## PdNb2Se5S, 2D sheet
PW91 results
remark: doubtful: it includes the strain energy of another functional's geometry
energy of mixing from PdNb2S6 and PdNb2Se6 as such sheets: -1.133 meV/atom

## hexagonal yttrium oxysulfide
PBE results
volume: 16.6 Å³ per atom

## WMoCuAl5 (space group P4/mmm), substitutional Ti on the Mo site, sublattice concentration 1/4
PBE results
density of states within about 0.4 eV of the Fermi level: 0.266 states/eV per atom

## GeSi5 (space group Imm2)
PBE results
lattice constant a: 3.898 Å
lattice constant b: 11.69 Å
lattice constant c: 5.507 Å
density: 2.821 g/cm³
mean distance to the nearest neighbour: 2.374 Å
shortest distance between two atoms other than H: 2.366 Å

## ordered Ge0.25Si0.75 (space group C2/m), (1 0 0) face, 18.9-Å-thick slab passivated with hydrogen
PBEsol results
ionization potential: 4.56 eV

## ordered Na0.5Li0.5BO2 (space group Pc)
SevenNet-l3i5 (machine-learned potential) results
volume: 11.2 Å³ per atom

## TiNb2Mo4 (space group Cm), Sn substituting for Nb (14-fold site), 1 in 8
PBEsol results
substitution energy: -0.21 eV

## Sc2InN3 (space group I4/mmm), (1 1 0) face, film 9.2 angstroms in thickness
PBE results
ionization potential: 4.07 eV

## ordered Sn0.5Si2Ge1.5C (space group Cm), neutral Ge self-interstitial, 30 atoms per supercell, pure elements as reference
PET-MAD-S 1.6 (machine-learned potential) results
formation energy: 2.75 eV

## Ti3WC2 (space group Ima2), substitutional N on the C site (next to 4 Ti and 2 W), sublattice concentration 1/8
PET-OMAD-S (machine-learned potential) results
remark: doubtful: it relaxed to a cell whose proportions differ from the given one's by over 8%
substitution energy: -1.64 eV

## CuIn2Al3O8 (space group P1), substitutional Hg on the In site (site 2 of 2), sublattice concentration 1/4
PBE results
lattice constant a: 3.298 Å
lattice constant b: 5.816 Å
lattice constant c: 8.590 Å
mean distance from the doped site to its 6 nearest neighbours: 2.367 Å
change in volume per atom: 0.532 %

## ordered Sn0.5Ge0.5Bi2S4 (space group C2/m)
rVV10 results
calculated band gap: 0.55 eV

## ordered Hf1.5Ti0.5CN (space group P4mm), substitutional Cl on the N site (next to 2 Hf and 4 Ti), sublattice concentration 1/8
PBE results
density of states within about 0.4 eV of the Fermi level: 0.258 states/eV per atom

## α-quartz GeO2 (space group P3221), neutral O vacancy, 27-atom cell
HSE06@PBE results
calculated widest gap near the Fermi level: 4.953 eV
calculated gap between filled and empty levels: 4.953 eV
experiment: undoped GeO2 (hexagonal, quartz type, P3121): band gap 6.6 eV

## In3NPSb (space group P3m1), neutral N vacancy, 24-atom cell, from the pure elements
PET-OMat-S (machine-learned potential) results
formation energy: -1.03 eV

## Al4B4N7As (space group Pm)
rVV10 results
density of states within about 0.4 eV of the Fermi level: 0.060 states/eV per atom